hydroxylated wurtzite ZnO(0001), with 5.6 bridging OH per nm², C atom (bonded to 2 O and C, and to O of the surface) of intact adsorbed acetic acid, coverage 0.92 per nm² / r2SCAN ΔSCF on r2SCAN+rVV10 geometries (remark: not checked against measurements; the slab has an unscreened polarization field; at best metastable, as a reacted form is lower; a bond of the surface opens) / core-level C 1s binding-energy shift (relative to C bonded to 2 O and C in gaseous AcOH) -3.28 eV / initial-state part of the C 1s shift (relative to C bonded to 2 O and C in gaseous AcOH) -1.17 eV / final-state (screening) part of the C 1s shift (relative to C bonded to 2 O and C in gaseous AcOH) -2.11 eV
bare α-Al2O3(0001), C atom (bonded to N and 3 C; C-N 1.46 Å, C-C 1.54 to 1.55 Å) of intact adsorbed W(NtBu)2(NMe2)2, coverage 0.73 per nm² / HSE06 ΔSCF on r2SCAN+rVV10 geometries (remark: not checked against measurements) / core-level C 1s binding-energy shift (relative to C bonded to N and 3 C in gaseous W(NtBu)2(NMe2)2) 1.33 eV
amorphous SiO2 with 4.1 OH per nm², C atom (in a molecule with no bond to the surface; bonded to O and Ru; C-O 1.17 Å, C-Ru 1.86 Å) of intact adsorbed tricarbonyl(1,3-cyclohexadiene)ruthenium, coverage 0.69 per nm² / PBEsol ΔSCF on r2SCAN+rVV10 geometries (remark: not checked against measurements; one small patch, and a learned potential made the glass; the surface is metastable, as it has a lower form) / core-level C 1s binding-energy shift (relative to C bonded to O and Ru in gaseous Ru(chd)(CO)3) -0.33 eV
(-111)-oriented monoclinic HfO2 after surface hydroxylation (2.3 × 10¹⁴ terminal and 2.3 × 10¹⁴ bridging OH groups/cm²), C atom (in C12H14Hf; bonded to 3 C and Hf; C-C 1.41 to 1.49 Å, C-Hf 2.62 Å) of the adsorbed product of the step O-H* + O-Hf(MeCp)2(OMe)* → (O)2Hf(MeCp)2* + MeOH (earlier: Hf(MeCp)2Me(OMe) binds at O-H and loses Me as CH4), coverage 0.76 per nm² / PBEsol ΔSCF on r2SCAN+rVV10 geometries (remark: not checked against measurements; the product may have lower forms) / core-level C 1s binding-energy shift (relative to C bonded to 3 C and Hf in gaseous Hf(MeCp)2Me(OMe)) -0.20 eV
clean Ru(0001), C atom (bonded to 3 C, and to Ru of the surface) of intact adsorbed benzaldehyde, coverage 0.99 per nm² / RPBE ΔSCF on r2SCAN+rVV10 geometries (remark: not checked against measurements) / core-level C 1s binding-energy shift (relative to C bonded to 3 C in gaseous benzaldehyde, after adding the adsorbate-free surface's work function) -1.07 eV
4H-SiC(11-20) with an overlayer of SiO2, C atom (bonded to 4 Si at 1.82 to 1.88 Å; 1.8 Å from the defect's centre; 2.3 Å into the 4H-SiC from the interface) at a Si dangling bond (backed by three C) (charge 0; spin moment 1 μB; 0.8 Å into the 4H-SiC from the interface) in a stack / PBEsol ΔSCF on HSE06 geometries (remark: atoms' shifts narrowly missed their lab check; one small model of the interface; the mean of any spin-split line) / core-level C 1s binding-energy shift (relative to the mean line inside the 4H-SiC without the defect) -0.13 eV
clean Mo(110), C atom (bonded to H and 2 C, and to Mo of the surface; C-C 1.43 to 1.46 Å, C-surface Mo 2.21 Å; one of 3 alike) of intact adsorbed benzene, coverage 0.89 per nm² / PBEsol ΔSCF on r2SCAN+rVV10 geometries (remark: not checked against measurements) / core-level C 1s binding-energy shift (relative to C bonded to H and 2 C in gaseous C6H6, after adding the adsorbate-free surface's work function) -1.61 eV
bare a-InGaZnO4 surface, C atom (in CH3AlCl; bonded to 3 H and Al) of reacted AlMe2Cl (split into CH3AlCl (on O) and CH3 (on O)), coverage 0.86 per nm² / PBEsol ΔSCF on r2SCAN+rVV10 geometries (remark: not checked against measurements; one small patch, and a learned potential made the glass; other products may be lower) / core-level C 1s binding-energy shift (relative to C bonded to 3 H and Al in gaseous AlMe2Cl) -0.59 eV
clean Co(0001), C atom (in C2H5; bonded to 2 H and C, and to 3 Co of the surface) of reacted GaEt3 (split into C4H10Ga (on Co) and C2H5 (on Co)), coverage 1.19 per nm² / RPBE ΔSCF on r2SCAN+rVV10 geometries (remark: not checked against measurements; other products may be lower) / core-level C 1s binding-energy shift (relative to C bonded to 2 H, C and Ga in gaseous GaEt3, after adding the adsorbate-free surface's work function) -0.63 eV
bare NiSi(010), in the setting Pnma, whose b is the shortest axis, C atom (bonded to 3 H and O) of intact adsorbed MeOH, coverage 0.89 per nm² / PBEsol ΔSCF on r2SCAN+rVV10 geometries (remark: not checked against measurements; the thin slab distorts; the surface is metastable, as it has a lower form) / core-level C 1s binding-energy shift (relative to C bonded to 3 H and O in gaseous MeOH, after adding the adsorbate-free surface's work function) -0.88 eV
Ir(111), with a quarter layer of O in fcc hollows (2×2), C atom (bonded to H, 2 C and Ir, and to Ir of the surface) of intact adsorbed (1,3-cyclohexadiene)(methylcyclopentadienyl)iridium, coverage 0.98 per nm² / r2SCAN ΔSCF on r2SCAN+rVV10 geometries (remark: not checked against measurements) / core-level C 1s binding-energy shift (relative to C bonded to H, 2 C and Ir in gaseous Ir(MeCp)(chd), 1.43, 1.44 and 2.19 Å from its heavy neighbours, after adding the adsorbate-free surface's work function) 0.62 eV / initial-state part of the C 1s shift (relative to C bonded to H, 2 C and Ir in gaseous Ir(MeCp)(chd), 1.43, 1.44 and 2.19 Å from its heavy neighbours, after adding the adsorbate-free surface's work function) 2.61 eV / final-state (screening) part of the C 1s shift (relative to C bonded to H, 2 C and Ir in gaseous Ir(MeCp)(chd), 1.43, 1.44 and 2.19 Å from its heavy neighbours, after adding the adsorbate-free surface's work function) -1.99 eV
Si(111) slab with every first-layer Si terminated by a single CH3, C atom (in CO2; bonded to 2 O, and to C of the surface) of reacted CO2 (turned into C2H3O2 (with CH3 from the slab, on Si)), coverage 0.87 per nm² / PBEsol ΔSCF on r2SCAN+rVV10 geometries (remark: not checked against measurements; other products may be lower; less sure, as electrons probably drifted into a level that the hole pulls down) / core-level C 1s binding-energy shift (relative to C bonded to 2 O in gaseous CO2) -5.48 eV
bare CoSi2(111), ending in a Si-Co-Si trilayer, C atom (bonded to 3 H and N; C-N 1.45 Å; one of 2 alike) of intact adsorbed Ta(NMe2)5, coverage 0.91 per nm² / RPBE ΔSCF on r2SCAN+rVV10 geometries (remark: not checked against measurements; at best metastable, as a reacted form is lower; the hole is probably overscreened in this small cell; a charge-transfer final state, so the main line may lie higher) / core-level C 1s binding-energy shift (relative to C bonded to 3 H and N in gaseous Ta(NMe2)5, after adding the adsorbate-free surface's work function) 0.94 eV
bare β-Si3N4(0001), C atom (in C3H9Si; bonded to 3 H and Si, and to Si of the surface) of the adsorbed product of the step SiMe3(NMe2) → SiMe3* + NMe2*, coverage 0.67 per nm² / HSE06 ΔSCF on r2SCAN+rVV10 geometries (remark: not checked against measurements; the surface is metastable, as it has a lower form; the product may have lower forms) / core-level C 1s binding-energy shift (relative to C bonded to 3 H and Si in gaseous SiMe3(NMe2)) 0.72 eV
bare monoclinic ZrO2(-111), C atom (in C4F4; bonded to F and C, and to O of the surface) of reacted hexafluorobutadiene (split into C4F4 (on O and Zr) and 2 × F (on Zr)), coverage 0.75 per nm² / PBEsol ΔSCF on r2SCAN+rVV10 geometries (remark: not checked against measurements; other products may be lower; less sure, as electrons probably drifted into a level that the hole pulls down) / core-level C 1s binding-energy shift (relative to C bonded to 2 F and C in gaseous C4F6) -1.21 eV
clean (100) surface of TiN, C atom (bonded to 3 F and C) of intact adsorbed CF3COOH, coverage 0.86 per nm² / PBEsol ΔSCF on r2SCAN+rVV10 geometries (remark: not checked against measurements; at best metastable, as a reacted form is lower) / core-level C 1s binding-energy shift (relative to C bonded to 3 F and C in gaseous CF3COOH, after adding the adsorbate-free surface's work function) -3.63 eV
C (Fd-3m), Ge on C's site next to interstitial H, charge +1, atom: C with 3 C at 1.51 to 1.52 Å and 1 Ge at 1.77 Å, 1.8 Å from the defect / r2SCAN ΔSCF (remark: such values missed their lab check) / core-level C 1s binding-energy shift (relative to the perfect crystal) -0.42 eV / initial-state part of the C 1s shift (relative to the perfect crystal) -0.36 eV / final-state (screening) part of the C 1s shift (relative to the perfect crystal) -0.06 eV
beta-gallium oxide, C(O)–v(O) center, charge +2, on the O site with 4 Ga at 1.87 to 2.08 Å and the O site with 3 Ga at 1.84 to 1.94 Å, atom: C with 1 O at 1.57 Å and 3 Ga at 1.94 to 2.00 Å, part of the defect / HSE06 ΔSCF on r2SCAN geometries (remark: such values missed their lab check) / core-level C 1s binding-energy shift (relative to interstitial C at charge +4) -7.76 eV
clean (110) surface of RuAl, C atom (in C2H5N; bonded to 3 H and N) of reacted Ta(NMe2)5 (split into C8H24N4Ta (on Al and Ru), C2H5N (on Al and Ru) and H (on Ru)), coverage 1.00 per nm² / r2SCAN ΔSCF on r2SCAN+rVV10 geometries (remark: not checked against measurements; other products may be lower) / core-level C 1s binding-energy shift (relative to C bonded to 3 H and N in gaseous Ta(NMe2)5, after adding the adsorbate-free surface's work function) -0.08 eV / initial-state part of the C 1s shift (relative to C bonded to 3 H and N in gaseous Ta(NMe2)5, after adding the adsorbate-free surface's work function) 2.29 eV / final-state (screening) part of the C 1s shift (relative to C bonded to 3 H and N in gaseous Ta(NMe2)5, after adding the adsorbate-free surface's work function) -2.37 eV
clean (10-10) surface of AlN, C atom (in CH3; bonded to 3 H, and to Al of the surface) of reacted SiHMe3 (split into C2H7Si (on Al and N) and CH3 (on Al)), coverage 1.08 per nm² / PBEsol ΔSCF on r2SCAN+rVV10 geometries (remark: not checked against measurements; other products may be lower) / core-level C 1s binding-energy shift (relative to C bonded to 3 H and Si in gaseous SiHMe3) -1.90 eV
4H-silicon carbide, S(C), 4H polytype, charge +2, on the C site with 4 Si at 1.88 to 1.90 Å, atom: C with 4 Si at 1.83 to 1.91 Å, 3.1 Å from the defect / r2SCAN ΔSCF (remark: such values missed their lab check) / core-level C 1s binding-energy shift (relative to the same site in the perfect crystal) 0.94 eV / core-level C 1s binding-energy shift (relative to the mean over C's sites in the perfect crystal) 0.91 eV / initial-state part of the C 1s shift (relative to the same site in the perfect crystal) 0.96 eV / final-state (screening) part of the C 1s shift (relative to the same site in the perfect crystal) -0.02 eV
bare, distorted (100) surface of cubic TaN, C atom (bonded to 2 H, O and C) of intact adsorbed EtOH, coverage 0.65 per nm² / r2SCAN ΔSCF on r2SCAN+rVV10 geometries (remark: not checked against measurements; the thin slab distorts; the surface is metastable, as it has a lower form; the slab is probably too thin, so it may be 0.4 eV off; the hole is probably overscreened in this small cell) / core-level C 1s binding-energy shift (relative to C bonded to 2 H, O and C in gaseous EtOH, after adding the adsorbate-free surface's work function) -1.13 eV / final-state (screening) part of the C 1s shift (relative to C bonded to 2 H, O and C in gaseous EtOH, after adding the adsorbate-free surface's work function) -2.34 eV
bare C54-TiSi2(001), C atom (bonded to 3 H and C; 2.5 Å above the adsorbate-free surface's top heavy atom) of intact adsorbed acetone, coverage 0.64 per nm² / r2SCAN ΔSCF on r2SCAN+rVV10 geometries (remark: not checked against measurements; the thin slab distorts; the surface is metastable, as it has a lower form) / core-level C 1s binding-energy shift (relative to C bonded to 3 H and C in gaseous acetone, after adding the adsorbate-free surface's work function) -2.09 eV / initial-state part of the C 1s shift (relative to C bonded to 3 H and C in gaseous acetone, after adding the adsorbate-free surface's work function) 0.57 eV / final-state (screening) part of the C 1s shift (relative to C bonded to 3 H and C in gaseous acetone, after adding the adsorbate-free surface's work function) -2.66 eV
clean W(110), C atom (in C8H23N4Zr; bonded to 3 H and N; one of 7 alike) of reacted Zr(NMe2)4 (split into C8H23N4Zr (on W) and H (on W)), coverage 0.88 per nm² / PBEsol ΔSCF on r2SCAN+rVV10 geometries (remark: not checked against measurements; other products may be lower) / core-level C 1s binding-energy shift (relative to C bonded to 3 H and N in gaseous Zr(NMe2)4, after adding the adsorbate-free surface's work function) -0.48 eV